Simulation summary

crystal; space group; case; functional; remark; result
clean In0.5Ga0.5As(110) slab; -; "etch step (*As)2(*Br)2InBr → the surface without it + InBr3(g) (InBr3 leaving; once the site has reacted with 3 Br2), lateral cell area of 1.46 nm²"; rev-vdW-DF2//r2SCAN+rVV10; "not checked against measurements; the alloy is an ordered stand-in; the products lie above the transition state; the saddle covers only part of the step"; "barrier height 0.63 eV; effective barrier including desorption, defined as the largest rise from any state to a later state 1.11 eV"
rhombohedral LaAlO3; -; N substituting for O next to an Al vacancy defect (NO–VAl), charge +1, C1 symmetry, local vibrational mode: the highest of 2, mainly a stretch of O-N; PBEsol at r2SCAN's lattice; its lab check passed, but had no case like this; harmonic wavenumber ν̃ 1100 1/cm
vacant O site near the boundary between HfO2/SiO2 and a Si0.75Ge0.25(001) layer constrained to the in-plane Si lattice constant; -; 2.6 Å into the amorphous SiO2 from interface 1, the upper (001) face of Si0.75Ge0.25 against SiO2, total charge 0, reaction: among the atoms of Si-Si + HF, a step that breaks F-H and forms Hf-O, O-Hf, Si-H and Si-F; DFT-r2SCAN; "one path at one site in one model; not checked against measurements"; final-state energy on the reaction path, measured from the unreacted neutral site and isolated HF -3.54 eV
bare m-HfO2(001) surface; -; "C atom (in C4H10AlO; bonded to 3 H and Al) of reacted AlMe2(OiPr) (split into C4H10AlO (on Hf and O) and CH3 (on Hf)), adsorbed at a surface density of 0.95 × 10¹⁴ per cm²"; PBEsol ΔSCF on r2SCAN+rVV10 geometries; "not checked against measurements; the surface is metastable, as it has a lower form; other products may be lower"; ΔEB(C 1s) relative to gaseous Me2AlOiPr (reference C bound to 3 H and Al) -0.58 eV
Re-substituted 2H-WSe2 (P63/mmc, 3.12% of W replaced, N_Re = 5.0×10²⁰ cm⁻³); -; bulk, neutral dopants in a periodic supercell, pristine r2SCAN+rVV10 lattice constants, C2v site symmetry, SOC neglected; r2SCAN on r2SCAN+rVV10 geometries; "not checked against measurements; another form is close in energy, and other methods may prefer it"; "VBM shift upon doping, with host-core alignment -0.023 eV; remaining spectral weight at the top of the valence band 98 %; rhenium character of the valence band edge 2.5 %; valence-band-edge spin splitting ΔEv (minority − majority) 0.025 eV"
Al-terminated NiAl(100) with an adlayer of F atoms; -; simulation cell of 1.0 nm² in the surface plane; RPBE//rev-vdW-DF2; not checked against measurements; "average formation energy per adsorbate at a coverage of 1.0 nm⁻², relative to gas-phase F2 -4.62 eV; average formation energy per adsorbate at a coverage of 4.0 nm⁻², relative to gas-phase F2 -4.50 eV; average formation energy per adsorbate at a coverage of 6.0 nm⁻², relative to gas-phase F2 -4.43 eV; average formation energy per adsorbate at a coverage of 8.0 nm⁻², relative to gas-phase F2 -4.43 eV; average formation energy per adsorbate at a coverage of 10.0 nm⁻², relative to gas-phase F2 -4.39 eV; average formation energy per adsorbate at a coverage of 12.1 nm⁻², relative to gas-phase F2 -4.35 eV"
N diffusion along the Cu(111)/Ti(0001) coincidence interface; -; 4:3 surface unit cells, twist angle 30°, in-plane strain in Ti of -0.6% and -0.6%; DFT-r2SCAN; "this method missed its lab check; an idealized interface; the defect probably lies lower away from the interface"; energy penalty for interstitial occupancy by N relative to its most stable state there 0.00 eV
4H-SiC; -; B substituting for Si next to Mg substituting for Si (BSi–MgSi), 4H polytype, charge -2, C1 symmetry, local vibrational mode: the 3rd highest of 3, mostly of atoms other than the defect's B, in a phonon gap; DFT-r2SCAN; its lab check passed, but had no case like this; ¹¹B→¹⁰B isotope shift of the harmonic frequency for the defect's B atom 1.9 1/cm
diamond cubic Si; -; interstitial Cl atom (Cl_i), net charge +1 e; PBEsol (partly with r2SCAN force constants) + T-matrix; "not checked against measurements; from a small supercell, whose images affect the defect strongly; rough, as an atom is too loosely held to be harmonic"; ν_res, lowest resonant scattering frequency of phonons, sharp or broad, from phase shifts 1.6 THz
a-GaZnO (Ga:Zn = 5:1); -; O atom (bonded to 3 Ga at 1.84 to 2.01 Å) (the higher in coupling of 2 such), quenched structure 8, no defects; DFT-r2SCAN; "such values missed their lab check; a learned potential made the glass"; "oxygen-17 quadrupolar coupling C_Q 4.73 MHz; η (EFG) 0.31"
a-InGaO (In:Ga = 2:1); -; "In atom (bonded to 5 O; 3.71 Å from the defect) at interstitial H (charge -1; as a hydroxyl; nearest metals In at 2.8 Å, In at 2.9 Å, Ga at 2.9 Å, In at 3.0 Å and In at 3.1 Å)"; DFT-r2SCAN; "not checked against measurements; a learned potential made the glass; metals trap two of the electrons, and in HSE06 such forms are almost never as stable as charge +1; includes a lasting rearrangement of the glass; without the cell's charged background, about 0.2 eV higher per unit of positive charge; with the core hole its sign may differ"; "initial-state In 1s core-level binding energy shift relative to the In average in the defect-free film 0.29 eV; defect-induced initial-state shift in the In 1s binding energy of the same atom 0.26 eV"
W diffusion along the coincidence interface of Rh(111) with Ta-terminated WC-type TaN(0001); -; matched at 16:13 surface cells, rotated by 13.9°, TaN strained by 1.5% and 1.5%; DFT-PBEsol; "the same calculation in r2SCAN missed its lab check; an idealized interface; metastable, as the host can rebuild around the defect"; "migration energy of the W–vacancy pair on Rh sites along [-101] 2.62 eV; migration energy of the W–vacancy pair on Rh sites along [1-21] 2.62 eV"
a-InZnO (In:Zn = 5:1); -; "In atom (with a share of the trapped electrons; neighbours O at 2.07, 2.15, 2.23 and 2.62 Å; H at 2.18 Å; nearest metal In at 2.97 Å; 1.72 Å from the defect) at an O vacancy holding one H (charge -1; as H on metal; the missing O was bonded to 4 In; nearest metals In at 1.7 Å, In at 2.4 Å, In at 2.4 Å, In at 2.8 Å and Zn at 3.4 Å)"; LAK ΔSCF on r2SCAN geometries; "not checked against measurements; a learned potential made the glass; metals trap two of the electrons, and in HSE06 such forms are almost never as stable as charge +1; without the cell's charged background, about 0.2 eV higher per unit of positive charge"; XPS chemical shift ΔEb of the In 3d level relative to its mean in the defect-free film -0.25 eV
SiO2 on the polar faces of 4H-SiC; -; "C dangling bond (backed by three Si, a C adatom over a second-layer C) with N in place of the C (charge -1; spin moment 1 μB; 0.3 Å into the amorphous SiO2 from the interface at the Si face (0001) of 4H-SiC; nearest its centre are N at 0.0 Å, Si at 1.8 Å and Si at 1.8 Å) in a stack"; PBEsol on HSE06 geometries; "atoms' shifts narrowly missed their lab check; one small model of the interface; its carriers may lie in a trap of the stack's own; atoms move off their sites"; "defect-induced O 1s core-level binding energy shift (initial-state approximation, single atom at 3.5 Å from the defect centre, higher-valued of 2 groups there) -0.41 eV; defect-induced Si 2p core-level binding-energy shift without final-state effects, for an individual atom 3.5 Å from the defect centre -0.75 eV; defect-induced O 1s core-level binding-energy shift without final-state effects, for an individual atom 3.6 Å from the defect centre -0.44 eV; defect-induced O 1s core-level binding-energy shift without final-state effects, for an individual atom 3.7 Å from the defect centre -0.53 eV; change in C 1s binding energy on introducing the defect (initial-state model, 2-atom average at 3.7 Å from the defect centre) -0.36 eV; defect-induced Si 2p core-level binding-energy shift without final-state effects, for an individual atom 3.7 Å from the defect centre -0.49 eV"
α-Al2O3; R-3c; La on Al's site next to Zn on Al's site, charge 0, spin 1/2, about C1 symmetry, nucleus: Al with 6 O at 1.85 to 1.96 Å, 1.9 Å from the atom with the most spin; PBEsol on HSE06 geometries; the isotropic part lacks core polarization; "²⁷Al isotropic hyperfine coupling constant -9.17 MHz; ²⁷Al anisotropic hyperfine constant b (A∥ = a + 2b) 1.61 MHz"
a-InZnO (In:Zn = 2:1); -; "In atom (bonded to 6 O; 3.69 Å from the defect) at interstitial H (charge -1; as H on metal; nearest metals Zn at 1.7 Å, In at 1.9 Å, Zn at 2.8 Å, Zn at 3.0 Å and Zn at 3.4 Å)"; DFT-r2SCAN; "such values missed their lab check, which had only other elements; a learned potential made the glass; usually not the lowest form at this charge; includes a lasting rearrangement of the glass"; "¹¹⁵In C_Q 176 MHz; η (EFG) 0.62"